First-principles data

- CuNb2Se4 (space group P3m1): r2SCAN+rVV10 resistivity × MFP, worst axis 457 ×10⁻¹⁶ Ω m²
- CuGaAl6 (space group P4/mmm): r²SCAN resistivity × MFP, worst axis 6.92 ×10⁻¹⁶ Ω m²
- LaRuPtGe2 (space group P4/nmm): r²SCAN resistivity × MFP, worst axis 33.4 ×10⁻¹⁶ Ω m²
- BaSrRh2Sn2 (space group P4mm): r²SCAN resistivity × MFP, worst axis 26.9 ×10⁻¹⁶ Ω m², degree of transport spin polarisation 12 %
- Ta5W4 (space group I4/mmm): r²SCAN resistivity × MFP, worst axis 10.5 ×10⁻¹⁶ Ω m²
- Fe2Pt9Ag (space group P4/mmm): r²SCAN resistivity × MFP, worst axis 12.6 ×10⁻¹⁶ Ω m², degree of transport spin polarisation 29 %
- Sr2Au3Ga4Sn (space group P-4m2): r²SCAN resistivity × MFP, worst axis 29.0 ×10⁻¹⁶ Ω m²
- Y5Mg3 (space group P4/mmm): r²SCAN resistivity × MFP, worst axis 126 ×10⁻¹⁶ Ω m²
- rhombohedral B13N2: r²SCAN resistivity × MFP, worst axis 184 ×10⁻¹⁶ Ω m²
- ScTa2O6 (space group P321): r²SCAN resistivity × MFP, worst axis 98.9 ×10⁻¹⁶ Ω m², degree of transport spin polarisation 77 %
- RhAgZn2 (space group P4/mmm): r²SCAN resistivity × MFP, worst axis 20.2 ×10⁻¹⁶ Ω m²
- Y2ScCu2 (space group P4/mbm): r²SCAN resistivity × MFP, worst axis 25.0 ×10⁻¹⁶ Ω m², degree of transport spin polarisation -1 %
- CaMg8Pd4 (space group I4/mmm): r²SCAN resistivity × MFP, worst axis 19.8 ×10⁻¹⁶ Ω m²
- Sc2ZnSi2 (space group P4/mbm): r²SCAN resistivity × MFP, worst axis 39.9 ×10⁻¹⁶ Ω m²
- La2Rh4AuGe3 (space group P-4m2): r²SCAN resistivity × MFP, worst axis 50.4 ×10⁻¹⁶ Ω m²
- Zr4ZnC2 (space group Cmcm): r²SCAN resistivity × MFP, worst axis 34.6 ×10⁻¹⁶ Ω m²
- Sc7AsS5 (space group Cmcm): r²SCAN resistivity × MFP, worst axis 36.7 ×10⁻¹⁶ Ω m², degree of transport spin polarisation 7 %
- La4PdCu3 (space group Pmm2): r²SCAN resistivity × MFP, worst axis 27.8 ×10⁻¹⁶ Ω m², degree of transport spin polarisation -13 %
- NbRuRhAu (space group Pmmm): r²SCAN resistivity × MFP, worst axis 15.6 ×10⁻¹⁶ Ω m², degree of transport spin polarisation -15 %
- YSc2ZrO (space group P4/mmm): r²SCAN resistivity × MFP, worst axis 22.3 ×10⁻¹⁶ Ω m², degree of transport spin polarisation -17 %
- SrBi3 (space group C2/m): r2SCAN+rVV10 resistivity × MFP, worst axis 97.2 ×10⁻¹⁶ Ω m²
- Ca2ZnRhO5 (space group Cmc2_1): r²SCAN resistivity × MFP, worst axis 825 ×10⁻¹⁶ Ω m², degree of transport spin polarisation -100 %
- MgMnPd14 (space group P4/mmm): r²SCAN resistivity × MFP, worst axis 11.6 ×10⁻¹⁶ Ω m², degree of transport spin polarisation 4 %
- Sc3ZrO6 (space group P21/m): r²SCAN resistivity × MFP, worst axis 908 ×10⁻¹⁶ Ω m²